Computed values

tetragonal ordered Mo0.75W0.25Se3 [P4, #75] by HSEsol (remark: doubtful: it includes the strain energy of another functional's geometry) => mixing enthalpy with respect to P4/ncc WSe3 and P4/ncc MoSe3 -0.492 meV/atom